Formula; Space group; Case; Theory; V_Zn formation energy (RPA-corrected) [eV]
orthorhombic Ti2ZnN (titanium zinc nitride); Cmcm; neutral Zn monovacancy; r2SCAN with the RPA's correction; 2.19
tetragonal intermetallic TaRh4Zn3; P4/mmm; neutral Zn monovacancy; r2SCAN with the RPA's correction; 2.48